Calculated properties

Formula  System  Method  Remark  Result
2×1 reconstruction of the clean Si(001) surface  reaction SiH2I2(g) → SiH2I* + I* (dissociative adsorption; the two halves go to neighbouring atoms of two dimers in one row) at whichever two nearby dimer atoms give the lowest path (bare Si and bare Si), in-plane supercell area 2.36 nm²  rev-vdW-DF2//r2SCAN+rVV10  not checked against measurements  adsorption energy before reaction (negative if bound) -0.77 eV; reaction energy (from the separated reactants to the product, at the best site found) -2.80 eV
amorphous SiO2 with an OH coverage of 4.1 nm⁻²  etch step (*O)3SiF + HCl(g) → (*O)2SiClF + *OH (HCl breaking the Si-O back bond), one Si at the site coordinated before the step to F at 1.59 Å and O at 1.60, 1.63 and 1.63 Å, 1.45 nm² simulation cell  RPBE//r2SCAN+rVV10  not checked against measurements; one patch of a glass that a learned potential made; one site of one small amorphous model; the reference surface relaxed to a lower form; the surface is metastable, as it has a lower form  adsorption energy before reaction (negative if bound) -0.02 eV; reaction energy (from the separated reactants to the product) -0.04 eV; reaction energy (from the separated reactants to the product, at the best site found) -0.79 eV
dimer-reconstructed (100) face of Si0.5Ge0.5 with OH bound to each dimer's silicon atom and H to its germanium partner, alternating sides along the row  etch step (*Ge)(*GeH)(*Si)Si(OH) + HCl(g) → (*Ge)(*GeH)(*Si)SiCl + H2O(g) (HCl replacing OH), Si site, nearest neighbors before the step: O 1.66 Å, Si 2.36 Å, Ge 2.40 Å, Ge 2.47 Å, bond broken: 1.66 Å, cell area: 1.22 nm²  r2SCAN+rVV10  not checked against measurements; one random arrangement of the alloy  adsorption energy before reaction (negative if bound) -0.48 eV; reaction energy (from the separated reactants to the separated products) -0.22 eV; reaction energy (from the separated reactants to the adsorbed products, before desorption) -0.64 eV; desorption energy of the gaseous product 0.42 eV
β-phase Si3N4(0001) with mixed surface termination, 6.0 NH2 plus 6.0 NH per nm²  etch step (*N)2(*NH)SiF + H(g) → (*N)2SiF• + *NH2 (H• breaking the Si-N back bond (to *NH), from the N side), 1.50 nm² slab cell  HSE06-D3(BJ)//r2SCAN+rVV10  not checked against measurements  adsorption energy before reaction (negative if bound) -0.03 eV